Computed values

Formula & Space group & Case & Theory & Result \\
\hline
AlIn3NPAs2 & Pmm2 & - & r²SCAN & mean nearest-neighbor distance dNN(Al) 2.385 Å \\
Sc2ZrGa2 & P4/mbm & (100) surface, 11.4 Å film & PBEsol & E_vac − EF 3.6 eV \\
Co4PdNi3 & C2/m & - & r²SCAN & shortest interatomic distance 2.397 Å \\
Ag₃VF₈ & C222 & Va(Ag)⁰ (2-fold site), supercell size: 36 atoms & r²SCAN & near-Fermi-level density of states (DOS, window half-width ≈ 0.4 eV) 0.353 states/eV per atom; spin polarization near the Fermi level -51.09 %; net spin magnetic moment per cell 1 μ_B; largest atomic spin magnetic moment 0.180 μ_B \\
InAl₄PAs₄ & Cm & - & HSE06 & calculated energy gap 2.0 eV \\
LiYbCu₂P₂ & P-3m1 & (10-10) surface plane, slab thickness = 10.2 Å & SevenNet-0 (machine-learned potential) & specific surface energy 1.3 J m-2 \\
In₄Al₃As₆Sb & Cm & Vac(In)⁰ (site 1 of 4), supercell size: 42 atoms & HSE06 & calculated highest occupied to lowest unoccupied eigenvalue gap 0.000 eV \\
Ga₈N₃P₃Sb₂ & Pm & Nᵢ⁰, supercell size: 32 atoms & PBEsol & near-Fermi-level density of states (DOS, window half-width ≈ 0.4 eV) 0.137 states/eV per atom \\